DFT results

PdScAlTe5 in P4/nmm by r2SCAN+rVV10 => theoretical band gap 0.00 eV
Zn$_{2}$Sb$_{2}$S$_{5}$ in P6$_{3}$/mmc, #194 by r2SCAN+rVV10 => energy of formation -0.47 eV per atom
MgBe$_{2}$P$_{2}$ in P-4m2, #115 by r²SCAN => energy of formation -0.51 eV per atom
ScIn3O6 in P-1 by r²SCAN => net moment 0.00 μB per atom
Cu3SiO4 in I-42m by r2SCAN+U => period of the spin spiral 10 Å, angle from collinear of the spiral's nearest spins that turn 23 °, twist of the spin spiral 357 ° per nm
CuMgMnPtSe$_{4}$ in P-4m2, #115 by r²SCAN => density 5.88 g/cm³, energy above competing phases 86 meV/atom, cohesive energy 3.77 eV/atom, states at Fermi level 0.26 per eV per atom
Ca2LaTi2N5 in I4/mmm by r²SCAN => energy of formation -1.61 eV per atom
LaYGa$_{2}$O$_{6}$ in C2/c, #15 by r²SCAN => energy of formation -2.89 eV per atom
La2Dy2Mg2InAl in P-4m2 by r²SCAN => bulk modulus 49 GPa
Y$_{2}$Mn$_{2}$O$_{3}$S$_{2}$ in I4/mmm, #139 by r²SCAN => density 4.75 g/cm³, cohesive energy 5.77 eV/atom
HfTa$_{2}$Sn$_{3}$ in Fmmm, #69 by r²SCAN => energy of formation -0.11 eV per atom
SrCo$_{2}$NbN$_{3}$ in P2$_{1}$/c, #14 by r²SCAN => density 5.84 g/cm³, energy above competing phases 56 meV/atom, cohesive energy 5.28 eV/atom, states at Fermi level 0.17 per eV per atom
K$_{4}$AgCuSiF$_{12}$ in P2/m, #10 by r2SCAN+U+rVV10 (remark: not an altermagnet) => spin polarisation of a current along its best direction 0.00 %, largest altermagnetic splitting 0.00 eV, mean altermagnetic splitting 0.000 eV
LaNi2P4 in I4/mmm by r²SCAN => bulk modulus 127 GPa
ordered Be$_{3}$As$_{0.5}$P$_{1.5}$ in P-3m1, #164 by HSE => theoretical least direct gap 2.59 eV
CaPdInGe$_{2}$ in P4/nmm, #129, spin polarization neglected by r²SCAN => density 6.31 g/cm³, cohesive energy 3.77 eV/atom, states at Fermi level 0.298 per eV per atom
CuGe$_{12}$Si$_{16}$P$_{3}$ in P1, #1 by HSE => theoretical least direct gap 0.80 eV
TaVGe$_{2}$ in Cmcm, #63 by r²SCAN => largest atomic moment 0.97 μB, magnetisation 0.00 T, size of the spin polarisation at Fermi level 0.00 %, lead of parallel spins over the best other order -22 meV per magnetic atom
MgHfO3 in R-3 by r²SCAN => theoretical band gap 5.62 eV
La$_{2}$Si$_{2}$Sb in R-3m, #166 by r²SCAN => density 5.65 g/cm³, cohesive energy 4.91 eV/atom, states at Fermi level 0.421 per eV per atom
Sc$_{8}$As$_{2}$S$_{15}$ in P-1, #2, spin polarization neglected by r2SCAN+rVV10 => energy of formation -1.77 eV per atom
rhombohedral sodium niobate in R3c, #161 by r²SCAN => shear modulus 53 GPa, Young's modulus 138 GPa
YNi$_{2}$Au$_{3}$ in Cm, #8 by r²SCAN => density 13.36 g/cm³, energy above competing phases 31 meV/atom, cohesive energy 4.42 eV/atom, states at Fermi level 0.31 per eV per atom
HfCo2Bi in Fm-3m, compare: mixture by RPBE => volume in RPBE 16.95 Å³ per atom, formation energy in RPBE 0.058 eV per atom, largest moment on an atom in RPBE 1.06 μB